First-principles data

K, slab cut parallel to the (111) plane, thickness of about 12 Å, with substitution of the outermost K by Cs
functional: PBE
mean nearest-neighbour distance: 4.543 Å
vertical height h between the lowest and highest atoms: 11.56 Å
nearest-neighbor distance between a substituted site and the rest of the film: 4.857 Å

Cu$_3$O$_4$Sn, freestanding sheet
functional: PBEsol
mean nearest-neighbour distance: 1.971 Å
vertical height h between the lowest and highest atoms: 1.521 Å
lattice parameter a: 5.390 Å
average bond length from Sn to its 4 closest atoms: 2.241 Å
average bond length from Cu to its 4 closest atoms: 1.932 Å

GaLiS$_2$(10$\bar{1}$0) slab in No. 164, slab thickness = 12.2 Å
functional: PBEsol
mean nearest-neighbour distance: 2.453 Å
height difference between the highest and lowest nuclei in the film: 11.34 Å
minimum interatomic distance: 2.349 Å

CoRu$_2$Sn(110) slab in No. 225, slab thickness = 6.5 Å
functional: PBEsol
mean nearest-neighbour distance: 2.557 Å
height difference between the highest and lowest nuclei in the film: 5.005 Å
minimum interatomic distance: 2.518 Å

Mo2Fe, (001) film, about 13 Å thick ({110} on the underlying cubic axes), with W for the outermost Mo
functional: PBE
mean nearest-neighbour distance: 2.586 Å
vertical height h between the lowest and highest atoms: 10.52 Å
nearest-neighbor distance between a substituted site and the rest of the film: 2.570 Å

In4GaAs5 in Imm2, (100) surface, 6.5 Å film
functional: PBE
mean nearest-neighbour distance: 2.597 Å
height difference between the highest and lowest nuclei in the film: 4.899 Å
minimum interatomic distance: 2.458 Å

HfZrO4 in P21/m, (010) surface, 7.2 Å film
functional: PBE
mean nearest-neighbour distance: 2.022 Å
height difference between the highest and lowest nuclei in the film: 5.706 Å
minimum interatomic distance: 1.996 Å

hcp Re in P63/mmc, (11-20) surface, 9.7 Å film
functional: PBE
mean nearest-neighbour distance: 2.584 Å
height difference between the highest and lowest nuclei in the film: 8.009 Å
minimum interatomic distance: 2.537 Å

NbP$_2$V(010) slab in No. 44, slab thickness = 9.9 Å
functional: PBE
mean nearest-neighbour distance: 2.421 Å
height difference between the highest and lowest nuclei in the film: 8.281 Å
minimum interatomic distance: 2.358 Å

CdZn4S4Se in R3m, (11-20) surface, 5.8 Å film
functional: PBEsol
mean nearest-neighbour distance: 2.303 Å
height difference between the highest and lowest nuclei in the film: 4.466 Å
minimum interatomic distance: 2.246 Å

Hf$_2$Se$_6$Ti in No. 148, freestanding sheet, thickness of 2 layers
functional: PBE+D3(BJ)
mean nearest-neighbour distance: 2.596 Å
vertical height h between the lowest and highest atoms: 9.189 Å
avg. interlayer spacing: 6.031 Å

MgO$_2$Zn(11$\bar{2}$0) slab in No. 166, slab thickness = 4.5 Å
functional: r2SCAN
mean nearest-neighbour distance: 2.045 Å
height difference between the highest and lowest nuclei in the film: 2.912 Å
minimum interatomic distance: 2.004 Å

TaSi3C4 in P3m1, (11-20) surface, 7.8 Å film
functional: PBEsol
mean nearest-neighbour distance: 1.866 Å
height difference between the highest and lowest nuclei in the film: 6.650 Å
minimum interatomic distance: 1.770 Å

rhombohedral Sb$_2$Se$_3$, freestanding sheet, thickness of 2 layers
functional: r2SCAN+D3(BJ)
mean nearest-neighbour distance: 2.827 Å
vertical height h between the lowest and highest atoms: 16.50 Å
avg. interlayer spacing: 9.657 Å

Al$_3$N$_2$P(100) slab in No. 44, slab thickness = 10.0 Å
functional: PBE
mean nearest-neighbour distance: 1.947 Å
height difference between the highest and lowest nuclei in the film: 9.561 Å
minimum interatomic distance: 1.808 Å

CaI$_6$LaNa(11$\bar{2}$0) slab in No. 149, slab thickness = 4.0 Å
functional: PBE
mean nearest-neighbour distance: 3.027 Å
height difference between the highest and lowest nuclei in the film: 3.623 Å
minimum interatomic distance: 2.954 Å

B$_{12}$Gd(001) slab in No. 225, slab thickness = 11.2 Å
functional: PBEsol
mean nearest-neighbour distance: 1.763 Å
height difference between the highest and lowest nuclei in the film: 9.716 Å
minimum interatomic distance: 1.649 Å

B2 AlRh(110) slab in No. 221, slab thickness = 10.6 Å
functional: PBE
mean nearest-neighbour distance: 2.562 Å
height difference between the highest and lowest nuclei in the film: 8.671 Å
minimum interatomic distance: 2.516 Å

CuAu in C2/m, (010) surface, 13.7 Å film
functional: PBE
mean nearest-neighbour distance: 2.673 Å
height difference between the highest and lowest nuclei in the film: 12.24 Å
minimum interatomic distance: 2.579 Å

GeSb$_2$SeTe$_3$ in No. 160, freestanding sheet, thickness of 2 layers
functional: rev-vdW-DF2
mean nearest-neighbour distance: 2.929 Å
vertical height h between the lowest and highest atoms: 24.45 Å
avg. interlayer spacing: 13.65 Å

rhombohedral GeTe(11$\bar{2}$0) slab, slab thickness = 16.9 Å
functional: PBE
mean nearest-neighbour distance: 2.802 Å
height difference between the highest and lowest nuclei in the film: 15.03 Å
minimum interatomic distance: 2.774 Å

CaFe$_2$P$_2$(100) slab in No. 139, slab thickness = 3.8 Å
functional: PBEsol
mean nearest-neighbour distance: 2.332 Å
height difference between the highest and lowest nuclei in the film: 2.057 Å
minimum interatomic distance: 2.205 Å

As$_2$CoLi$_2$Mn(001) slab in No. 115, slab thickness = 12.4 Å
functional: PBE
remark: doubtful
mean nearest-neighbour distance: 2.512 Å
height difference between the highest and lowest nuclei in the film: 10.23 Å
minimum interatomic distance: 2.405 Å

sinoite (N$_2$OSi$_2$), (010)-oriented surface, slab thickness = 8.3 Å
functional: PBE
mean nearest-neighbour distance: 1.663 Å
height difference between the highest and lowest nuclei in the film: 7.018 Å
minimum interatomic distance: 1.619 Å

B$_4$Mo(110) slab in No. 71, slab thickness = 5.1 Å
functional: PBEsol
mean nearest-neighbour distance: 1.805 Å
height difference between the highest and lowest nuclei in the film: 3.090 Å
minimum interatomic distance: 1.689 Å

NiAs-type CrTe(11$\bar{2}$0) slab, slab thickness = 6.2 Å
functional: PBE
mean nearest-neighbour distance: 2.748 Å
height difference between the highest and lowest nuclei in the film: 4.215 Å
minimum interatomic distance: 2.741 Å

fcc Co(110) slab, slab thickness = 6.1 Å
functional: PBEsol
mean nearest-neighbour distance: 2.357 Å
height difference between the highest and lowest nuclei in the film: 4.683 Å
minimum interatomic distance: 2.342 Å

BaMg$_2$Tl(110) slab in No. 225, slab thickness = 10.8 Å
functional: PBEsol
mean nearest-neighbour distance: 3.208 Å
height difference between the highest and lowest nuclei in the film: 10.65 Å
minimum interatomic distance: 3.021 Å

Mo$_2$S$_4$SeTeW, freestanding sheet
functional: PBEsol
mean nearest-neighbour distance: 2.435 Å
vertical height h between the lowest and highest atoms: 3.690 Å
lattice parameter a: 3.224 Å
b-axis lattice constant: 16.61 Å
average bond length from Se to its 3 closest atoms: 2.522 Å
average bond length from Te to its 3 closest atoms: 2.705 Å

AsIn$_3$P$_2$(100) slab in No. 139, slab thickness = 3.9 Å
functional: r2SCAN
mean nearest-neighbour distance: 2.557 Å
height difference between the highest and lowest nuclei in the film: 2.630 Å
minimum interatomic distance: 2.525 Å

Sc2Co in I4/mcm, (101) surface, 6.3 Å film
functional: PBE
mean nearest-neighbour distance: 2.511 Å
height difference between the highest and lowest nuclei in the film: 4.703 Å
minimum interatomic distance: 2.430 Å

Cl$_2$N$_2$TiZr in No. 25, freestanding sheet, thickness 1 layer
functional: PBE+D3(BJ)
mean nearest-neighbour distance: 2.212 Å
vertical height h between the lowest and highest atoms: 5.467 Å
lattice parameter a: 3.392 Å
b-axis lattice constant: 4.023 Å